Simulation summary

With r2SCAN, against HSE06's band edges, we obtain for O vacancy in Ba2ThZrO6 (P21/c) a O vacancy's donor level below the conduction-band bottom of 1.04 eV and a defect's deepest level, from the nearer band edge of 2.13 eV.
With r2SCAN, against HSE06's band edges, we obtain for O vacancy in LiTa5O13 (Pc) a O vacancy's donor level below the conduction-band bottom of 0.67 eV and a defect's deepest level, from the nearer band edge of 0.67 eV.
With r2SCAN, against HSE06's band edges, we obtain for a Va_O center in cubic ZrBaO₃ (Pm3̄m, #221) a O vacancy's donor level below the conduction-band bottom of 0.42 eV and a defect's deepest level, from the nearer band edge of 1.27 eV.
With r2SCAN, against HSE06's band edges, we obtain for a Va_O center in orthorhombic TaLaO₄ a O vacancy's donor level below the conduction-band bottom of 0.74 eV and a defect's deepest level, from the nearer band edge of 0.91 eV.
With r2SCAN, against HSE06's band edges, we obtain for a Va_O center in cubic Nd₃La₅O₁₂ (I2₁3, #199) (remark: 4f levels left out) a O vacancy's donor level below the conduction-band bottom of 0.88 eV, a defect's deepest level, from the nearer band edge of 2.10 eV and a defect's acceptor level, above the valence-band top of 4.56 eV.
Calculations on a Va_O center in monoclinic ordered Ba₀.₅Sr₀.₅Hf₀.₂₅Zr₀.₇₅O₃ (Pc, #7) with r2SCAN, against HSE06's band edges yield a O vacancy's donor level below the conduction-band bottom of 0.64 eV.
With r2SCAN, against HSE06's band edges, we obtain for a Va_O center in m-ZrLi₂O₃ a O vacancy's donor level below the conduction-band bottom of 0.88 eV, a defect's acceptor level, above the valence-band top of 5.42 eV and a defect's deepest level, from the nearer band edge of 1.73 eV.
With r2SCAN, against HSE06's band edges, we obtain for a Va_O center in orthorhombic ScNdCaO₄ (Pnma, #62) (remark: 4f levels left out) a O vacancy's donor level below the conduction-band bottom of 0.59 eV and a defect's deepest level, from the nearer band edge of 1.54 eV.
With r2SCAN, against HSE06's band edges, we obtain for a Va_O center in orthorhombic ordered Hf₀.₅Zr₀.₅O₂ (Cmmm, #65) a O vacancy's donor level below the conduction-band bottom of 1.20 eV and a defect's deepest level, from the nearer band edge of 1.84 eV.
With r2SCAN, against HSE06's band edges, we obtain for O vacancy in Zr3GeO8 (I-42m) a O vacancy's donor level below the conduction-band bottom of 2.83 eV, a defect's acceptor level, above the valence-band top of 5.18 eV and a defect's deepest level, from the nearer band edge of 2.83 eV.
With r2SCAN, against HSE06's band edges, we obtain for O vacancy in Hf3ZrO8 (P-1) a O vacancy's donor level below the conduction-band bottom of 1.46 eV and a defect's deepest level, from the nearer band edge of 2.04 eV.